hexagonal Sc$_2$TiAl$_3$ in P6$_3$/mmc by r2SCAN -> EFG tensor eigenvalue V$_{zz}$ for Sc 3.08 ×10²¹ V/m², EFG asymmetry (Sc) 0.01, absolute value of eQV_zz/h at the scandium nucleus 16.4 MHz, highest ν$_{NQR}$(Sc) 3.52 MHz, EFG tensor eigenvalue V$_{zz}$ for Ti 1.83 ×10²¹ V/m², EFG asymmetry (Ti) 0.04
monoclinic BiInS$_2$ in P2 by r2SCAN+rVV10 -> EFG tensor eigenvalue V$_{zz}$ for Bi 85.5 ×10²¹ V/m², EFG asymmetry (Bi) 0.20, absolute value of eQV_zz/h at the bismuth nucleus 873 MHz, highest ν$_{NQR}$(Bi) 145 MHz
monoclinic Sc$_6$GeSe$_3$S$_2$ in C2/m by r2SCAN -> EFG tensor eigenvalue V$_{zz}$ for Ge 0.28 ×10²¹ V/m², EFG asymmetry (Ge) 0.13, absolute value of eQV_zz/h at the germanium nucleus 1.31 MHz, highest ν$_{NQR}$(Ge) 0.218 MHz, EFG tensor eigenvalue V$_{zz}$ for S 0.05 ×10²¹ V/m², EFG asymmetry (S) 0.07
CaTlH in P4/nmm by r2SCAN -> EFG tensor eigenvalue V$_{zz}$ for Ca 0.24 ×10²¹ V/m², EFG asymmetry (Ca) 0.00, absolute value of eQV_zz/h at the calcium nucleus 0.239 MHz, highest ν$_{NQR}$(Ca) 0.051 MHz, EFG tensor eigenvalue V$_{zz}$ for Tl -23.5 ×10²¹ V/m², EFG asymmetry (Tl) 0.00
trigonal Rb$_6$HgO$_2$ in P$\bar{3}$1m by r2SCAN+rVV10 -> EFG tensor eigenvalue V$_{zz}$ for Rb 9.26 ×10²¹ V/m², EFG asymmetry (Rb) 0.42, absolute value of eQV_zz/h at the rubidium nucleus 29.9 MHz, highest ν$_{NQR}$(Rb) 15.4 MHz, EFG tensor eigenvalue V$_{zz}$ for O -0.54 ×10²¹ V/m², EFG asymmetry (O) 0.00
Sc3Co2Si4 in C2/m by r2SCAN -> EFG tensor eigenvalue V$_{zz}$ for Co 4.56 ×10²¹ V/m², EFG asymmetry (Co) 0.90, absolute value of eQV_zz/h at the cobalt nucleus 46.3 MHz, highest ν$_{NQR}$(Co) 9.07 MHz
monoclinic C$_4$H$_7$NO$_4$ in C2/c by r2SCAN+rVV10 -> EFG tensor eigenvalue V$_{zz}$ for N 2.58 ×10²¹ V/m², EFG asymmetry (N) 0.17, absolute value of eQV_zz/h at the nitrogen nucleus 1.27 MHz, highest ν$_{NQR}$(N) 1.01 MHz
PbMo$_6$Se$_8$ Chevrel phase by r2SCAN -> EFG tensor eigenvalue V$_{zz}$ for Pb -18.3 ×10²¹ V/m², EFG asymmetry (Pb) 0.00, EFG tensor eigenvalue V$_{zz}$ for Mo -2.86 ×10²¹ V/m², EFG asymmetry (Mo) 0.62, absolute value of eQV_zz/h at the molybdenum nucleus 1.52 MHz, highest ν$_{NQR}$(Mo) 0.429 MHz
tetragonal CaPtN in P4$_2$/mmc by r2SCAN -> EFG tensor eigenvalue V$_{zz}$ for Ca -0.57 ×10²¹ V/m², EFG asymmetry (Ca) 0.00, absolute value of eQV_zz/h at the calcium nucleus 0.565 MHz, highest ν$_{NQR}$(Ca) 0.121 MHz, EFG tensor eigenvalue V$_{zz}$ for N -1.06 ×10²¹ V/m², EFG asymmetry (N) 0.41
tetragonal Ca$_4$YS$_5$ in I4/mmm by r2SCAN -> EFG tensor eigenvalue V$_{zz}$ for Y -2.63 ×10²¹ V/m², EFG asymmetry (Y) 0.00
triclinic SrNi$_2$(PO$_4$)$_2$ in P$\bar{1}$ by r2SCAN+U -> EFG tensor eigenvalue V$_{zz}$ for Sr 6.87 ×10²¹ V/m², EFG asymmetry (Sr) 0.99, absolute value of eQV_zz/h at the strontium nucleus 50.7 MHz, highest ν$_{NQR}$(Sr) 7.74 MHz
rhombohedral VSeS in R$\bar{3}$m by r2SCAN+rVV10 -> EFG tensor eigenvalue V$_{zz}$ for S -2.25 ×10²¹ V/m², EFG asymmetry (S) 0.00, absolute value of eQV_zz/h at the sulfur nucleus 3.78 MHz, highest ν$_{NQR}$(S) 1.89 MHz